Computed values

| formula | symmetry | case | theory | result |
|---|---|---|---|---|
| monoclinic ZrSnAs2I2 | P2/m | (100) in-plane biaxial strain of +2% | LDA | density of electronic states g(E) within roughly 0.2 eV on either side of the Fermi level 0.609 states/eV per atom |
| tetragonal Fe2CoAu | P4/mmm | - | PBE | density of electronic states g(E) within roughly 0.2 eV on either side of the Fermi level 0.973 states/eV per atom; average electron speed at the Fermi level 2.790 10⁵ m/s; DOS spin polarization near E_F -68.34 %; maximum local spin moment 2.722 μ_B |
| rhombohedral Al4C2Si | R3m | - | LDA | density of electronic states g(E) within roughly 0.2 eV on either side of the Fermi level 0.416 states/eV per atom |
| rhombohedral PdCoOSe | R3m | - | vdW-DF-C09 | density of electronic states g(E) within roughly 0.2 eV on either side of the Fermi level 0.828 states/eV per atom; average electron speed at the Fermi level 1.783 10⁵ m/s |
| B2 ZrCu | - | - | PBE | density of electronic states g(E) within roughly 0.2 eV on either side of the Fermi level 1.366 states/eV per atom; average electron speed at the Fermi level 3.019 10⁵ m/s |
| tetragonal Ru7Pt | P4/mmm | - | vdW-DF | density of electronic states g(E) within roughly 0.2 eV on either side of the Fermi level 1.540 states/eV per atom; DOS spin polarization near E_F -1.42 %; maximum local spin moment 0.553 μ_B |
| HfZrTi2N4 | R3m | +3% biaxial strain in the (0001) plane | AM05 | density of electronic states g(E) within roughly 0.2 eV on either side of the Fermi level 0.365 states/eV per atom |
| tetragonal TaNbCN | P4/mmm | uniaxial strain ∥ [001]: +1.5% | r2SCAN | density of electronic states g(E) within roughly 0.2 eV on either side of the Fermi level 0.386 states/eV per atom; average electron speed at the Fermi level 8.512 10⁵ m/s; strain energy per atom 4.651 meV/atom; uniaxial tensile stress (negative in compression) 8.753 GPa |